According to r2SCAN+rVV10, Si(110) on CrSi₂(101̄0) has a closest atomic contact across the interface of 2.28 angstrom.